- orthorhombic ordered WSi₀.₅Ge₀.₅ (Pmmm): TPSS (remark: doubtful: it includes the strain energy of another functional's geometry) ΔHf 0.3 eV/atom
- cubic LiDyPd₄ (F4̄3m): DFT (PBEsol) total magnetic moment per atom 0.8 μ_B/atom
- hexagonal tungsten phosphide (WP) (P6₃mc): r2SCAN meta-GGA density of electronic states g(E) within roughly 0.2 eV on either side of the Fermi level 0.621 states/eV per atom, average vF 4.828 10⁵ m/s
- orthorhombic ordered SrHf₀.₅Ti₀.₅O₃ (Amm2), -2.4% strain applied along the [100] axis: r2SCAN meta-GGA hole eff. mass (directional harmonic avg.) 1.314 m_0, strain-induced change in total energy 7.053 meV/atom, uniaxial stress (tension positive) -7.032 GPa